DFT results

Formula & Space group & Case & Functional & Remark & Surface energy [J m⁻²] \\
\hline
(010) GaAl$_2$P$_2$Sb surface & No. 8 & 10.0 Å film & optB86b-vdW & doubtful: it includes the strain energy of another functional's geometry & 0.84 \\